Simulation summary

formula & system & functional & remark & result \\
\hline
amorphous InGaZnO4 & O atom (bonded to 3 In and 1 Ga at 1.90 to 2.28 Å), defect-free, quenched sample 2 & r2SCAN with semicore states & such values missed their lab check; a learned potential made the glass & nuclear quadrupole coupling constant C_Q of ¹⁷O 3.11 MHz \\
amorphous In2O3 & O atom (bonded to 4 In; 2.78 Å from the defect) at interstitial H (charge -1; as H on metal; nearest metals In at 1.9 Å, In at 1.9 Å, In at 2.6 Å, In at 2.6 Å and In at 3.8 Å) & DFT (r2SCAN) & such values missed their lab check; a learned potential made the glass; usually not the lowest form at this charge & nuclear quadrupole coupling constant C_Q of ¹⁷O -2.57 MHz; asymmetry parameter η of the electric field gradient tensor 0.67 \\
amorphous In-Ga-Zn oxide (In:Ga:Zn = 1:1:4) & O atom (bonded to 1 Ga and 3 Zn; 2.85 Å from the defect) at interstitial H (charge -1; as H on metal; nearest metals Ga at 1.6 Å, Zn at 2.6 Å, Zn at 2.9 Å, Zn at 3.0 Å and Zn at 3.0 Å) & DFT (r2SCAN) & such values missed their lab check; a learned potential made the glass; usually not the lowest form at this charge & nuclear quadrupole coupling constant C_Q of ¹⁷O 3.45 MHz; asymmetry parameter η of the electric field gradient tensor 0.64 \\
amorphous In-Ga-Zn-O (In:Ga:Zn = 1:3:2) & O atom (bonded to 3 Ga; 2.98 Å from the defect) at an O vacancy (charge 0; the missing O was bonded to 3 Ga; nearest metals Ga at 1.4 Å, Ga at 1.7 Å, Ga at 1.9 Å, Zn at 3.5 Å and Zn at 3.5 Å) & HSE06 on r2SCAN geometries & such values missed their lab check; a learned potential made the glass & nuclear quadrupole coupling constant C_Q of ¹⁷O 5.99 MHz \\
amorphous gallium-zinc oxide (1:1 Ga:Zn) & O atom (bonded to 3 Ga and 1 Zn; to 2 Ga and 1 Zn without the defect; 3.50 Å from the defect) at an O vacancy holding two H (charge 0; as two H on metals; the missing O was bonded to 2 Ga and 2 Zn; nearest metals Ga at 1.9 Å, Zn at 2.3 Å, Zn at 2.7 Å, Zn at 3.0 Å and Ga at 3.0 Å) & HSE06 on r2SCAN geometries & such values missed their lab check; a learned potential made the glass & nuclear quadrupole coupling constant C_Q of ¹⁷O -4.33 MHz \\
amorphous indium-gallium oxide (1:1 In:Ga) & O atom (bonded to 2 In and 1 Ga; 3.12 Å from the defect) at an O vacancy (charge 0; the missing O was bonded to 3 In and 1 Ga; nearest metals Ga at 1.7 Å, In at 2.0 Å, In at 2.5 Å, In at 2.7 Å and In at 3.2 Å) & LAK on r2SCAN geometries & such values missed their lab check; a learned potential made the glass; it may ionize in a larger cell & nuclear quadrupole coupling constant C_Q of ¹⁷O 5.27 MHz \\
amorphous In-Ga-Zn-O (In:Ga:Zn = 2:1:1) & O atom (bonded to 2 In, 1 Ga and 1 Zn; 2.53 Å from the defect) at interstitial H (charge -1; as H on metal; nearest metals Ga at 1.8 Å, In at 2.1 Å, Zn at 2.6 Å, Zn at 2.7 Å and In at 3.0 Å) & LAK on r2SCAN geometries & such values missed their lab check; a learned potential made the glass; usually not the lowest form at this charge & nuclear quadrupole coupling constant C_Q of ¹⁷O -1.42 MHz \\
amorphous In-Ga oxide (In:Ga = 2:1) & O atom (bonded to 4 In; 2.86 Å from the defect) at interstitial H (charge -1; as a hydroxyl; nearest metals In at 2.5 Å, Ga at 2.5 Å, In at 2.6 Å, In at 2.6 Å and In at 2.9 Å) & HSE06 on r2SCAN geometries & such values missed their lab check; a learned potential made the glass; it may ionize in a larger cell; metals trap two of the electrons, and in HSE06 such forms are almost never as stable as charge +1; includes a lasting rearrangement of the glass & nuclear quadrupole coupling constant C_Q of ¹⁷O -2.97 MHz \\
amorphous In-Ga-Zn oxide (In:Ga:Zn = 3:1:2) & O atom (bonded to 2 In and 1 Ga at 1.90 to 2.22 Å), defect-free, quenched sample 5 & DFT (r2SCAN) & such values missed their lab check; a learned potential made the glass; the sign means little, as η is near 1 & nuclear quadrupole coupling constant C_Q of ¹⁷O -3.31 MHz; asymmetry parameter η of the electric field gradient tensor 0.92 \\
amorphous indium-zinc oxide (1:1 In:Zn) & O atom (bonded to 3 In and 1 Zn at 2.02 to 2.31 Å), pristine, quenched model 2 & r2SCAN with semicore states & such values missed their lab check; a learned potential made the glass & nuclear quadrupole coupling constant C_Q of ¹⁷O -1.89 MHz \\
amorphous In-Ga-Zn-O (In:Ga:Zn = 10:1:1) & O atom (bonded to 2 In and 1 Ga; 3.20 Å from the defect) at an O vacancy (charge 0; the missing O was bonded to 2 In and 1 Ga; nearest metals Ga at 1.8 Å, In at 2.1 Å, In at 2.6 Å, In at 3.1 Å and In at 3.2 Å) & HSE06 on r2SCAN geometries & such values missed their lab check; a learned potential made the glass; it may ionize in a larger cell & nuclear quadrupole coupling constant C_Q of ¹⁷O 5.07 MHz \\
amorphous In-Ga-Zn-O (In:Ga:Zn = 3:1:1) & O atom (bonded to 3 In at 2.12 to 2.14 Å), pristine, quenched model 4 & LAK on r2SCAN geometries & such values missed their lab check; a learned potential made the glass & nuclear quadrupole coupling constant C_Q of ¹⁷O 4.30 MHz \\
amorphous indium-gallium oxide (3:1 In:Ga) & O atom (bonded to 3 In; to 4 In without the defect; 3.39 Å from the defect) at an O vacancy holding one H (charge -1; as H on metal; the missing O was bonded to 3 In and 1 Ga; nearest metals In at 2.1 Å, Ga at 2.2 Å, In at 2.5 Å, In at 2.7 Å and In at 3.7 Å) & HSE06 on r2SCAN geometries & such values missed their lab check; a learned potential made the glass; it may ionize in a larger cell; metals trap two of the electrons, and in HSE06 such forms are almost never as stable as charge +1 & nuclear quadrupole coupling constant C_Q of ¹⁷O 4.91 MHz \\
amorphous In-Ga-Zn oxide (In:Ga:Zn = 5:1:6) & O atom (bonded to 2 In and 1 Zn; 2.63 Å from the defect) at interstitial H (charge +1; as a hydroxyl; nearest metals In at 2.6 Å, In at 2.6 Å, In at 2.7 Å, In at 2.8 Å and Zn at 3.5 Å) & DFT (r2SCAN) & such values missed their lab check; a learned potential made the glass; includes a lasting rearrangement of the glass; the sign means little, as η is near 1 & nuclear quadrupole coupling constant C_Q of ¹⁷O -5.13 MHz; asymmetry parameter η of the electric field gradient tensor 0.91 \\
amorphous In-Ga-Zn-O (In:Ga:Zn = 4:2:3) & O atom (bonded to 1 Ga and 3 Zn; 3.46 Å from the defect) at an O vacancy (charge +2; the missing O was bonded to 1 In, 1 Ga and 1 Zn; nearest metals Zn at 2.0 Å, Ga at 2.5 Å, In at 2.5 Å, Zn at 3.2 Å and Ga at 3.6 Å) & LAK on r2SCAN geometries & such values missed their lab check; a learned potential made the glass; the sign means little, as η is near 1 & nuclear quadrupole coupling constant C_Q of ¹⁷O 3.01 MHz \\
amorphous Ga2O3 & O atom (bonded to 3 Ga at 1.85 to 1.98 Å) (the higher in coupling of 2 such), defect-free, quenched sample 3 & HSE06 on r2SCAN geometries & such values missed their lab check; a learned potential made the glass & nuclear quadrupole coupling constant C_Q of ¹⁷O 4.02 MHz \\
amorphous In-Ga-Zn-O (In:Ga:Zn = 2:1:2) & O atom (bonded to 3 In and 1 Ga at 1.95 to 2.34 Å), pristine, quenched model 2 & DFT (r2SCAN) & such values missed their lab check; a learned potential made the glass & nuclear quadrupole coupling constant C_Q of ¹⁷O -1.17 MHz; asymmetry parameter η of the electric field gradient tensor 0.77 \\
amorphous In-Ga-Zn-O (In:Ga:Zn = 1:2:1) & O atom (bonded to 1 In, 1 Ga and 2 Zn; 3.91 Å from the defect) at an O vacancy holding one H (charge +1; as H on metal; the missing O was bonded to 1 In, 1 Ga and 1 Zn; nearest metals Ga at 1.8 Å, In at 2.1 Å, Zn at 2.5 Å, Ga at 2.8 Å and Zn at 3.4 Å) & DFT (r2SCAN) & such values missed their lab check; a learned potential made the glass & nuclear quadrupole coupling constant C_Q of ¹⁷O 1.40 MHz; asymmetry parameter η of the electric field gradient tensor 0.64 \\
amorphous In-Ga-Zn-O (In:Ga:Zn = 2:2:1) & O atom (bonded to 2 In and 1 Ga; 3.92 Å from the defect) at interstitial H (charge -1; as H on metal; nearest metals In at 1.9 Å, In at 1.9 Å, Zn at 3.0 Å, Ga at 3.3 Å and In at 3.4 Å) & HSE06 on r2SCAN geometries & such values missed their lab check; a learned potential made the glass; usually not the lowest form at this charge & nuclear quadrupole coupling constant C_Q of ¹⁷O -3.74 MHz \\